Simulation summary

RPA@PBEsol//r²SCAN+rVV10 run on WF6 adsorbed on the clean Mo(110) surface, coverage 0.89 × 10¹⁴ cm⁻², molecular state (remark: not checked against measurements; partly dissociated, with a bond stretched by over 18%; at best metastable, as a reacted form is lower in r2SCAN+rVV10) finished: adsorption energy (negative if bound) = -2.39 eV
r²SCAN+rVV10//rev-vdW-DF2 run on HMe-amd adsorbed on Ni(111), HMe-amd: N,N'-dimethylacetamidine (remark: the same calculation in rev-vdW-DF2 missed its lab check) finished: adsorption energy (negative if bound) = -1.88 eV, formation energy (against CH4(g), NH3(g) and H2(g)) = 3.27 eV